First-principles data

Formula; Space group; System; Method; Shortest C···C pair distance d_min [Å]
Mg2Cr2Fe4B7C; Fmmm; near pair; DFT (PBEsol); 2.035